Simulation summary

| Crystal | System | Functional | Remark | Result |
|---|---|---|---|---|
| amorphous InGaZnO4 of low density (4.75 g/cm³) | O atom (bonded to 1 In, 1 Ga and 1 Zn; 3.00 Å from the defect) at an O vacancy holding two H (charge +2; as one H on metal and a hydroxyl; the missing O was bonded to 2 In and 1 Zn; nearest metals In at 2.0 Å, Zn at 2.5 Å, Zn at 2.8 Å, Zn at 3.7 Å and Ga at 4.0 Å) | HSE06 on r2SCAN geometries | such values missed their lab check; a learned potential made the glass; includes a lasting rearrangement of the glass | ¹⁷O QCC (C_Q) 5.64 MHz |
| amorphous oxide with a metal composition of In:Ga:Zn = 10:1:1 | O atom (bonded to 4 In at 2.16 to 2.22 Å), no defects, quench #4 | LAK on r2SCAN geometries | such values missed their lab check; a learned potential made the glass | ¹⁷O QCC (C_Q) 2.15 MHz |
| amorphous Ga2O3 | O atom (bonded to 3 Ga; 2.75 Å from the defect) at an O vacancy holding two H (charge 0; as two H on metals; the missing O was bonded to 3 Ga; nearest metals Ga at 1.8 Å, Ga at 1.8 Å, Ga at 2.5 Å, Ga at 3.1 Å and Ga at 3.5 Å) | r2SCAN | such values missed their lab check; a learned potential made the glass | ¹⁷O QCC (C_Q) 6.37 MHz; EFG tensor asymmetry 0.55 |
| amorphous In-Ga mixed oxide with a molar In-to-Ga ratio of 3:1 | O atom (bonded to 2 In and 2 Ga at 1.87 to 2.64 Å), no defects, quench #2 | r2SCAN with semicore states | such values missed their lab check; a learned potential made the glass | ¹⁷O QCC (C_Q) 3.84 MHz |
| amorphous In-Zn mixed oxide with a molar In-to-Zn ratio of 1:1 | O atom (bonded to 2 In and 2 Zn; 3.42 Å from the defect) at interstitial H (charge +1; as a hydroxyl; nearest metals Zn at 2.2 Å, Zn at 2.4 Å, Zn at 2.5 Å, In at 2.6 Å and In at 2.7 Å) | HSE06 on r2SCAN geometries | such values missed their lab check; a learned potential made the glass; includes a lasting rearrangement of the glass | ¹⁷O QCC (C_Q) -2.43 MHz |
| amorphous In-Zn mixed oxide with a molar In-to-Zn ratio of 5:1 | O atom (bonded to 4 In; 3.97 Å from the defect) (the lower in coupling of 2 such) at an O vacancy (charge +2; the missing O was bonded to 4 In; nearest metals In at 2.1 Å, In at 2.2 Å, In at 2.3 Å, In at 2.3 Å and In at 3.4 Å) | HSE06 on r2SCAN geometries | such values missed their lab check; a learned potential made the glass; includes a lasting rearrangement of the glass | ¹⁷O QCC (C_Q) -1.04 MHz |
| amorphous In-Zn mixed oxide with a molar In-to-Zn ratio of 1:2 | O atom (bonded to 3 In and 1 Zn; 2.84 Å from the defect) at interstitial H (charge -1; as H on metal; nearest metals In at 1.9 Å, In at 1.9 Å, In at 3.1 Å, Zn at 3.1 Å and Zn at 3.2 Å) | HSE06 on r2SCAN geometries | such values missed their lab check; a learned potential made the glass; usually not the lowest form at this charge | ¹⁷O QCC (C_Q) -2.86 MHz |
| amorphous oxide with a metal composition of In:Ga:Zn = 2:1:1 | O atom (bonded to 3 In at 2.09 to 2.15 Å), no defects, quench #5 | r2SCAN with semicore states | such values missed their lab check; a learned potential made the glass | ¹⁷O QCC (C_Q) 4.41 MHz |
| amorphous Ga-Zn mixed oxide with a molar Ga-to-Zn ratio of 1:1 | O atom (bonded to 3 Ga; 3.19 Å from the defect) at an O vacancy holding two H (charge +2; as one H on metal and a hydroxyl; the missing O was bonded to 2 Ga and 2 Zn; nearest metals Ga at 1.8 Å, Zn at 2.6 Å, Zn at 2.9 Å, Ga at 3.0 Å and Zn at 3.1 Å) | LAK on r2SCAN geometries | such values missed their lab check; a learned potential made the glass | ¹⁷O QCC (C_Q) 5.38 MHz |
| amorphous oxide with a metal composition of In:Ga:Zn = 1:1:4 | O atom (bonded to 2 In and 1 Zn; 3.18 Å from the defect) at an O vacancy holding one H (charge +1; as H on metal; the missing O was bonded to 4 Zn; nearest metals Zn at 1.9 Å, Zn at 2.1 Å, Zn at 2.4 Å, Zn at 2.8 Å and Zn at 2.9 Å) | HSE06 on r2SCAN geometries | such values missed their lab check; a learned potential made the glass | ¹⁷O QCC (C_Q) 5.43 MHz |
| amorphous In-Ga-Zn oxide (In:Ga:Zn = 4:1:1) | O atom (bonded to 1 In, 1 Ga and 1 Zn; to 2 In, 1 Ga and 1 Zn without the defect; 2.31 Å from the defect) at an O vacancy (charge +2; the missing O was bonded to 2 In and 2 Ga; nearest metals Ga at 2.2 Å, In at 2.3 Å, In at 2.5 Å, Ga at 2.8 Å and Zn at 3.3 Å) | LAK on r2SCAN geometries | such values missed their lab check; a learned potential made the glass; includes a lasting rearrangement of the glass | ¹⁷O QCC (C_Q) 2.73 MHz |
| amorphous In-Ga-Zn oxide (In:Ga:Zn = 4:2:3) | O atom (bonded to 1 In, 1 Ga and 1 Zn; 2.78 Å from the defect) at an O vacancy (charge +2; the missing O was bonded to 2 In and 2 Ga; nearest metals Ga at 2.3 Å, In at 2.3 Å, Ga at 2.6 Å, In at 2.6 Å and In at 3.4 Å) | r2SCAN | such values missed their lab check; a learned potential made the glass | ¹⁷O QCC (C_Q) 2.64 MHz; EFG tensor asymmetry 0.51 |